Simulation summary

## Re2 S1 Se1 Te2 in P3m1
TASK results
density of states within about 0.2 eV of the Fermi energy: 0.848 states/eV per atom

## Ni1 Zr8 in I4/mmm
SOGGA results
density of states within about 0.2 eV of the Fermi energy: 1.491 states/eV per atom

## Ge1 Pt7 in Fm-3m
AM05 results
density of states within about 0.2 eV of the Fermi energy: 1.116 states/eV per atom

## Ge4 Y1 Zr2 in Immm
hybrid DFT (HSE06) results
density of states within about 0.2 eV of the Fermi energy: 0.311 states/eV per atom

## Hg2 U1 in P6/mmm
PBEsol+SOC results
density of states within about 0.2 eV of the Fermi energy: 1.598 states/eV per atom
largest on-site spin moment: 2.682 Bohr magnetons
largest orbital moment magnitude on any atom: 1.959 Bohr magnetons

## Fe1 Ni2 Sb1 in Fm-3m
DFT (LDA) results
remark: not the ground state
density of states within about 0.2 eV of the Fermi energy: 1.233 states/eV per atom
average electron speed at the Fermi level: 2.386 10⁵ m/s
spin polarization ratio near the Fermi energy: -63.41 %
largest on-site spin moment: 2.699 Bohr magnetons

## Co3 Ni2 Pd2 in R3m, -3% biaxial (11-20) strain at constant perpendicular cell length
DFT (r2SCAN) results
density of states within about 0.2 eV of the Fermi energy: 0.984 states/eV per atom
spin polarization ratio near the Fermi energy: -72.97 %
largest on-site spin moment: 1.998 Bohr magnetons

## Pb2PtO2F2 in I4/mmm
OFR2 results
density of states within about 0.2 eV of the Fermi energy: 0.404 states/eV per atom

## Hf2Co6B in Fm-3m, +1.5% biaxial strain in the (001) plane
SCAN results
density of states within about 0.2 eV of the Fermi energy: 0.259 states/eV per atom
spin polarization ratio near the Fermi energy: -85.10 %
largest on-site spin moment: 0.841 Bohr magnetons

## Ge4 Ni3 Pt1 in Pm, +4.5% axial strain along [010] at fixed cross-section
DFT (PBEsol) results
density of states within about 0.2 eV of the Fermi energy: 0.346 states/eV per atom
strain energy: 16.93 meV/atom
σ (uniaxial, tension positive): 8.424 GPa

## Au5 Si3 in P4/mmm
r2SCAN-L results
density of states within about 0.2 eV of the Fermi energy: 0.297 states/eV per atom

## Ag3 Pt1 in P6₃/mmc, input structure: Cmcm, No. 63
hybrid DFT (HSE06) results
density of states within about 0.2 eV of the Fermi energy: 0.247 states/eV per atom
energy difference ΔE with respect to the I4/mmm phase: 133.4 meV/atom

## Rh1 Ru1 Ti6 in I4/mmm
r2SCAN+SOC results
density of states within about 0.2 eV of the Fermi energy: 1.169 states/eV per atom

## Mn2 Nb1 Ni4 Ta1 in P4/mmm, uniaxial strain ε = +1% along [001]
DFT (PBEsol) results
density of states within about 0.2 eV of the Fermi energy: 0.688 states/eV per atom
spin polarization ratio near the Fermi energy: -29.35 %
largest on-site spin moment: 2.086 Bohr magnetons
strain energy: 0.820 meV/atom
σ (uniaxial, tension positive): 2.500 GPa

## NiSi2 in C2/m, on the lattice of PtSi2
DFT (r2SCAN) results
density of states within about 0.2 eV of the Fermi energy: 0.306 states/eV per atom

## Cd2 Hg2 S3 Te1 in P4mm
hybrid DFT (HSE06) results
density of states within about 0.2 eV of the Fermi energy: 0.116 states/eV per atom

## Al1 Nb3 Ti1 W3 in R3, uniaxial strain ε = +0.75% along [11-20]
hybrid DFT (HSE06) results
density of states within about 0.2 eV of the Fermi energy: 0.392 states/eV per atom
strain energy: 0.806 meV/atom
σ (uniaxial, tension positive): 2.077 GPa

## Pt2Ni3Pb4 in P3m1, at 3 GPa
hybrid DFT (HSE06) results
density of states within about 0.2 eV of the Fermi energy: 0.361 states/eV per atom

## HfZrInAl in P4mm
hybrid DFT (HSE06) results
density of states within about 0.2 eV of the Fermi energy: 0.538 states/eV per atom
average electron speed at the Fermi level: 5.021 10⁵ m/s

## hexagonal FeGe
BEEF-vdW results
density of states within about 0.2 eV of the Fermi energy: 0.837 states/eV per atom
spin polarization ratio near the Fermi energy: -36.23 %
largest on-site spin moment: 1.493 Bohr magnetons
experiment: ordered moment = 1.67 μB (hexagonal, for Fe, 4.2 K)

## Ga1 In3 O1 in Pm-3m, cell parameters taken from Y₃GaO
DFT (LDA) results
density of states within about 0.2 eV of the Fermi energy: 0.545 states/eV per atom

## Al4 As1 N2 Sb1 in Pmm2, -2% isotropic strain within the (100) plane
DFT (r2SCAN) results
density of states within about 0.2 eV of the Fermi energy: 0.231 states/eV per atom

## Cd2 S2 Sn1 Te1 in I4/mmm
rMS-RPBEl results
density of states within about 0.2 eV of the Fermi energy: 0.108 states/eV per atom

## MnP-type MoAs, uniaxial strain ε = +0.75% along [010]
hybrid DFT (HSE06) results
density of states within about 0.2 eV of the Fermi energy: 0.352 states/eV per atom
strain energy: 0.570 meV/atom
σ (uniaxial, tension positive): 1.614 GPa